Neutral antisite sulfur on the selenium sublattice in Sn2S3Se (space group Imm2) (24-atom host supercell, chemical potentials taken from the elemental phases) was studied in PBEsol+D3(BJ) (remark: doubtful: it includes the strain energy of another functional's geometry), where its E_f equals -0.36 eV.
The (010) surface plane of Pt2NiCd (space group C2/m) (d_slab = 4.1 Å) was studied in r2SCAN, where its N(E) within ~0.2 eV of EF equals 1.666 states/eV per atom.
ScInGeSiO7 (space group P1) was studied in SevenNet-0+D3(BJ) (machine-learned potential), where its G_VRH equals 51.85 GPa, its aggregate Young's modulus Y (VRH) equals 138.2 GPa, its ω_max(Γ) of the simulation cell equals 1044 1/cm, its mixing enthalpy with respect to Cm In2GeSiO7 and Cm Sc2GeSiO7 equals 3.655 meV atom⁻¹, its ν_VRH equals 0.333 and its aggregate compressional wave velocity VP equals 6.768 km s⁻¹.
GaBi (space group P4/nmm) was studied in SCAN (remark: doubtful), where its N(E) within ~0.2 eV of EF equals 0.234 states/eV per atom.
TiNbMn2Fe2 (space group Cmc21) was studied in LDA, where its N(E) within ~0.4 eV of EF equals 1.396 states/eV per atom and its mixing enthalpy with respect to P63mc TiNbFe4 and P63mc TiNbMn4 equals -0.371 meV atom⁻¹.
A neutral In-on-Al antisite in In2GaAlO6 (space group R3) (40-atom cell, from the pure elements) was studied in PBEsol, where its E_f equals 3.75 eV.
Within PBEsol, a neutral nitrogen monovacancy in δ′-niobium nitride (cell size N_atoms = 36) is found to have a N(E) within ~0.4 eV of EF of 0.288 states/eV per atom.
wurtzite SiGe (space group P63mc) was studied in r2SCAN, where its bulk modulus B equals 84 GPa.